First-principles data

Compound & Space group & Case & Method & Remark & Result \\
\hline
Nb3WCN3 & P3m1 & B substituting for N (site 1 of 3), 1 in 12 & PBEsol & - & substitution energy 3.2 eV \\
intermetallic LaRhCuZn & R3m, no. 160 & - & PBEsol & - & bulk modulus 85 GPa \\
intermetallic CaPtAl₄ & P2₁/m, no. 11 & Zn_Al defect (4-fold site), substitution level 1/16 & HSE06 & doubtful: it includes the strain energy of another functional's geometry & substitution energy 0.6 eV \\
TiSn₃S₇Se & Pm, no. 6 & free-standing 2D crystal, 2L & TM & doubtful & electron affinity 5.8 eV \\
Y2ZnIn & Fm-3m & (110) surface, 10.3 Å film & r2SCAN+SOC & doubtful & density of states within about 0.2 eV of the Fermi level 0.875 states/eV per atom \\
titanium silver sulfide (Ti₃Ag₃S₈) & R3̄m, no. 166 & neutral Tiᵢ defect, 28-atom simulation cell & r2SCAN+D3(BJ)-ATM & doubtful: the cells may differ in a second way, such as a distortion that only some of them made, so their differences needn't come from the stated change & density of states within about 0.4 eV of the Fermi level 0.428 states/eV per atom \\
In5GaP5As & P3m1 & Ge substituting for P (site 4 of 5), 1 in 20 & r2SCAN & - & lattice constant a 4.146 Å; lattice constant c 20.46 Å; mean distance from the doped site to its 4 nearest neighbours 2.587 Å; change in volume per atom 0.438 % \\
Hf3MnN & Cmcm & neutral Hf vacancy (site 1 of 2), 30-atom cell & r2SCAN & doubtful: the cells may be in different spin or electronic states, so their differences needn't come from the stated change & density of states within about 0.4 eV of the Fermi level 0.704 states/eV per atom \\
intermetallic Sc₈CdAg₃ & C2/m, no. 12 & - & r2SCAN-L & - & density of states within about 0.4 eV of the Fermi level 1.459 states/eV per atom \\
BaSrUNiO6 & F-43m & - & PBEsol & - & bulk modulus 133 GPa \\
CuAgHgSiS₄ & I4̄, no. 82 & - & PET-OMAD-S (machine-learned potential) & - & formation energy -0.4 eV/atom \\
intermetallic TaNbWAl₉ & Fmm2, no. 42 & neutral W_Al defect (next to 8 Al, 2 Nb and 2 Ta), 36-atom simulation cell & HSEsol & - & density of states within about 0.4 eV of the Fermi level 0.293 states/eV per atom \\